Calculated properties

According to GGA-PBE, orthorhombic sodium gadolinium chromium sulfide (NaGd2CrS5) (space group Cmcm, No. 63) has a largest site-resolved magnetic moment of 6.85 Bohr magnetons, a μ0M of 0.64 T and an energy of the lowest non-ferromagnetic order relative to the ferromagnetic state of -17 meV per magnetic atom.